DFT results

Formula & Space group & Functional & Result \\
\hline
Mg2Ga7 & P-31m & DFT-r2SCAN & nearest-neighbour Ga–Ga distance 2.65 Å; distance between the nearest magnesium and gallium atoms 2.84 Å \\
K3AgSe2 & R-3c & r2SCAN+rVV10 & distance between the nearest silver and selenium atoms 2.45 Å; distance between the nearest potassium and selenium atoms 3.30 Å \\
La4Ni2Ag5 & P2/m & DFT-r2SCAN & nearest-neighbour Ni–Ni distance 2.46 Å; distance between the nearest nickel and silver atoms 2.74 Å; nearest-neighbour Ag–Ag distance 2.88 Å; distance between the nearest lanthanum and nickel atoms 2.91 Å \\
LaAu2Zn4 & Cmmm & DFT-r2SCAN & distance between the nearest gold and zinc atoms 2.60 Å; distance between the nearest lanthanum and gold atoms 3.34 Å \\
Ba4P2O & I4mm & r2SCAN+rVV10 & distance between the nearest barium and oxygen atoms 2.55 Å; distance between the nearest barium and phosphorus atoms 3.10 Å \\
CH4I & Ama2 & r2SCAN+rVV10 & distance between the nearest carbon and hydrogen atoms 1.08 Å; distance between the nearest hydrogen and iodine atoms 3.33 Å \\
Ir2VAl & P4/mmm & DFT-r2SCAN & distance between the nearest iridium and aluminum atoms 2.59 Å; distance between the nearest iridium and vanadium atoms 2.66 Å \\
TmBi & Fm-3m & r2SCAN+rVV10 & distance between the nearest thulium and bismuth atoms 3.10 Å \\
MnAl5 & Pmma & DFT-r2SCAN & distance between the nearest manganese and aluminum atoms 2.51 Å \\
Sc4Zn2Al5 & P2/m & DFT-r2SCAN & nearest-neighbour Zn–Zn distance 2.52 Å; distance between the nearest zinc and aluminum atoms 2.64 Å; nearest-neighbour Al–Al distance 2.72 Å; distance between the nearest scandium and zinc atoms 2.86 Å \\
Zr2Fe2Si2C & C2/m & DFT-r2SCAN & distance between the nearest iron and carbon atoms 1.84 Å; distance between the nearest iron and silicon atoms 2.31 Å; distance between the nearest zirconium and carbon atoms 2.42 Å \\
Cs5IBr4 & I4/mmm & r2SCAN+rVV10 & distance between the nearest cesium and bromine atoms 3.58 Å; distance between the nearest cesium and iodine atoms 3.67 Å \\